Computed values

RhCo4Ag (space group P-6), +4.5% (10-10) biaxial strain by r2SCAN meta-GGA → density of states within about 0.2 eV of the Fermi energy 0.887 states/eV per atom, spin polarization around the Fermi energy -66.87 %, largest local spin magnetic moment μ_spin 2.107 μ_B
KScTi2O6 (space group Amm2) by DFT (PBE) (remark: doubtful: it includes the strain energy of another functional's geometry) → formation energy from the elements -2.86 eV atom⁻¹